First-principles data

rev-vdW-DF2 with HSE06 band edges run on A-type La2O3, Ru incorporated on the La sublattice, using elemental reference phases for the atomic chemical potentials (remark: not checked against measurements) finished: formation energy (E_F = E_g/2) = 8.29 eV, equilibrium charge state for a mid-gap Fermi level = 0.00 e